{"compound": "gaseous InH2F", "system": "name: fluorodihydridoindium", "method": "binary-encounter-Bethe (BEB) theory on G0W0 levels//ωB97X-D3(BJ)", "remark": "this method missed its lab check", "peak total electron-impact ionization cross section [Å²]": 6.15}
{"compound": "gaseous NiF(OH)", "system": "name: fluoro(hydroxo)nickel", "method": "binary-encounter-Bethe (BEB) theory on G0W0 levels//ωB97X-D3(BJ)", "remark": "not checked against measurements", "peak total electron-impact ionization cross section [Å²]": 6.60, "electron energy at the peak of the ionization cross section [eV]": 118}
{"compound": "gaseous WCl3", "system": "name: tungsten trichloride", "method": "binary-encounter-Bethe (BEB) theory on G0W0 levels//ωB97X-D3(BJ)", "remark": "not checked against measurements", "peak total electron-impact ionization cross section [Å²]": 15.6, "electron energy at the peak of the ionization cross section [eV]": 68}
{"compound": "gaseous BH2(NMe2)", "system": "name: (dimethylamino)borane", "method": "binary-encounter-Bethe (BEB) theory on G0W0 levels//ωB97X-D3(BJ)", "remark": "this method missed its lab check", "peak total electron-impact ionization cross section [Å²]": 10.8}
{"compound": "gaseous CoCl2Br", "system": "name: bromodichlorocobalt", "method": "binary-encounter-Bethe (BEB) theory on G0W0 levels//ωB97X-D3(BJ)", "remark": "not checked against measurements", "peak total electron-impact ionization cross section [Å²]": 13.5, "electron energy at the peak of the ionization cross section [eV]": 74}
{"compound": "gaseous ZnMe(NC4H8)", "system": "name: methyl(pyrrolidino)zinc", "method": "binary-encounter-Bethe (BEB) theory on Hartree-Fock orbitals with an ωB97M-V threshold", "remark": "this method missed its lab check", "peak total electron-impact ionization cross section [Å²]": 18.0}
{"compound": "gaseous Ir(MeCp)(C2H4)2", "system": "name: bis(ethylene)(methylcyclopentadienyl)iridium", "method": "binary-encounter-Bethe (BEB) theory on G0W0 levels//ωB97X-D3(BJ)", "remark": "not checked against measurements", "peak total electron-impact ionization cross section [Å²]": 35.5, "electron energy at the peak of the ionization cross section [eV]": 69}
{"compound": "gaseous Au(PMe3)", "system": "name: (trimethylphosphine)gold", "method": "binary-encounter-Bethe (BEB) theory on G0W0 levels//ωB97X-D3(BJ)", "remark": "not checked against measurements", "peak total electron-impact ionization cross section [Å²]": 21.5, "electron energy at the peak of the ionization cross section [eV]": 68}
{"compound": "gaseous CFClBrI", "system": "name: bromochlorofluoroiodomethane", "method": "binary-encounter-Bethe (BEB) theory on Hartree-Fock orbitals with an ωB97M-V threshold", "remark": "this method missed its lab check", "peak total electron-impact ionization cross section [Å²]": 13.8}
{"compound": "gaseous LaCl2(NEt2)", "system": "name: dichloro(diethylamido)lanthanum", "method": "binary-encounter-Bethe (BEB) theory on Hartree-Fock orbitals with an ωB97M-V threshold", "remark": "not checked against measurements", "peak total electron-impact ionization cross section [Å²]": 24.0, "electron energy at the peak of the ionization cross section [eV]": 72}
{"compound": "gaseous AlH3(CO)", "system": "name: carbonyltrihydridoaluminium", "method": "binary-encounter-Bethe (BEB) theory on G0W0 levels//ωB97X-D3(BJ)", "remark": "this method missed its lab check", "peak total electron-impact ionization cross section [Å²]": 7.24}
{"compound": "gaseous GeH2(NMe3)", "system": "name: dihydrido(trimethylamine)germanium", "method": "binary-encounter-Bethe (BEB) theory on G0W0 levels//ωB97X-D3(BJ)", "remark": "this method missed its lab check", "peak total electron-impact ionization cross section [Å²]": 16.6}
{"compound": "gaseous TeF4", "system": "name: tellurium tetrafluoride", "method": "binary-encounter-Bethe (BEB) theory on Hartree-Fock orbitals with an ωB97M-V threshold", "remark": "this method missed its lab check", "peak total electron-impact ionization cross section [Å²]": 6.96}
{"compound": "gaseous SrBr2", "system": "name: strontium dibromide", "method": "binary-encounter-Bethe (BEB) theory on Hartree-Fock orbitals with an ωB97M-V threshold", "remark": "this method missed its lab check", "peak total electron-impact ionization cross section [Å²]": 13.0}
{"compound": "gaseous CoMe(CO)", "system": "name: carbonyl(methyl)cobalt", "method": "binary-encounter-Bethe (BEB) theory on G0W0 levels//ωB97X-D3(BJ)", "remark": "not checked against measurements", "peak total electron-impact ionization cross section [Å²]": 10.7, "electron energy at the peak of the ionization cross section [eV]": 88}
{"compound": "gaseous Cr(C6H6)", "system": "name: (benzene)chromium", "method": "binary-encounter-Bethe (BEB) theory on Hartree-Fock orbitals with an ωB97M-V threshold", "remark": "not checked against measurements", "peak total electron-impact ionization cross section [Å²]": 16.8, "electron energy at the peak of the ionization cross section [eV]": 72}